{"compound": "amorphous SiO2 with 4.1×10¹⁴ OH/cm²", "system": "reaction O-H* + Hf(NO3)4 → O-Hf(NO3)3* + HNO3 at a full inhibitor layer of acetic acid (bound by AcOH + OH* → C2H3O2* + H2O; 3.4 per nm²), lateral cell area: 1.45 nm²", "method": "r²SCAN+rVV10", "remark": "one patch of a glass that a learned potential made; the slab has a lower form", "transition-state H-O distance of the reacting pairs, shorter of the two [Å]": 1.16, "max of the two reacting H-O distances at the TS [Å]": 1.25, "rTS(Hf–O), shortest of 3 reacting contacts [Å]": 2.20, "TS Hf–O distance (reacting, longest of 3) [Å]": 3.37}
{"compound": "InGaZnO4 (amorphous)", "system": "O atom (bonded to 2 In, 1 Ga and 1 Zn; 2.57 Å from the defect) at an O vacancy holding two H (charge +2; as one H on metal and a hydroxyl; the missing O was bonded to 3 In and 1 Zn; nearest metals Zn at 1.7 Å, In at 2.2 Å, In at 2.3 Å, In at 2.5 Å and Zn at 3.0 Å)", "method": "r2SCAN", "remark": "not checked against measurements; a learned potential made the glass; without the cell's charged background, about 0.2 eV higher per unit of positive charge; with the core hole its sign may differ", "initial-state O 1s core-level shift (CLS) from the mean O binding energy in the defect-free film [eV]": 0.50, "initial-state ΔBE(O 1s) vs. the same atom without the defect [eV]": 0.58}